| compound | symmetry | system | method | remark | result |
|---|---|---|---|---|---|
| Mn2PbAl | P4/mmm | - | HSE03 | - | calculated energy gap 0.00 eV |
| Cd3MgS3Se | P4/mmm | - | PBEsol | - | calculated energy gap 0.00 eV |
| Ni5PdAl2 | I4/mmm | - | PET-OMat-S (machine-learned potential) | - | GH 74.13 GPa; VRH-averaged elastic modulus E 195.4 GPa; stiffness matrix element C11 311.0 GPa; stiffness matrix element C12 80.41 GPa; stiffness matrix element C13 147.1 GPa; stiffness matrix element C33 237.3 GPa |
| tetragonal Zr2WAl2 | P4/mbm | on the lattice of Zr2WSi2 | HSE12s | - | calculated energy gap 0.00 eV |
| Fe6GaGe | P4/mmm | - | PBEsol | - | cell volume per atom 11.6 Å^3/atom |
| trigonal Pt2PdFe3 | P3m1 | - | r²SCAN | - | net magnetization 1.70 μB per atom |
| tetragonal CaTi2In4 | I4/mmm | - | HSE06 | - | electronic density of states near the Fermi level (within about 0.2 eV) 0.641 states/eV per atom; GH 42.33 GPa; VRH-averaged elastic modulus E 106.9 GPa; stiffness matrix element C11 118.1 GPa; stiffness matrix element C12 63.20 GPa; stiffness matrix element C13 45.92 GPa |
| Hg3Cd2Te5 | R-3m | - | r²SCAN | - | length of lattice vector a 4.300 Å; lattice parameter c 53.12 Å; crystallographic density Dx 8.577 g cm⁻³; mean NN distance 3.037 Å |
| NbMo3Se7Te | P3m1 | -1% biaxial strain in the (0001) plane | PBEsol+DMFT | - | largest long-lived d-shell local moment in the paramagnetic state 0.228 Bohr magnetons; max. instantaneous d moment 1.765 Bohr magnetons; effective mass enhancement 1.133 |
| tetragonal Lu2Ni4InSi3 | P-4m2 | - | LDA | - | electronic density of states near the Fermi level (within about 0.2 eV) 0.536 states/eV per atom |
| triclinic CoRh3Bi4P4 | P1 | -3% biaxial strain in the (100) plane | PBEsol | - | energy relative to the unstrained structure 28.66 meV per atom; mean in-plane stress (negative in compression) -8.354 GPa |
| AgSbSe | Pnma | -0.8% uniaxial strain along [001] | HSE06 | - | calculated energy gap 0.68 eV |
| monoclinic In2Ga2SSe3 | Pm | -3.6% biaxial strain in the (001) plane, other dimensions held | EV93 | doubtful | electron effective mass m* 0.29 m0 |
| orthorhombic Ge13C | Imm2 | on the lattice of Si13C | r²SCAN | - | electronic density of states near the Fermi level (within about 0.4 eV) 0.048 states/eV per atom |
| monoclinic Sr2AgSn | P21/m | - | PET-OMat-S (machine-learned potential) | - | bulk modulus B0 27 GPa |
| MoMnFeZn | F-43m | - | PBEsol | - | net magnetization 0.22 μB per atom |